1. tetragonal FePt₅ [P4/mmm, no. 123]: DFT-PBEsol electronic DOS in a window of about ±0.2 eV centered on the Fermi energy 1.343 states/eV per atom, spin polarization near EF 6.34 %, largest single-site spin moment (m_max) 2.932 μB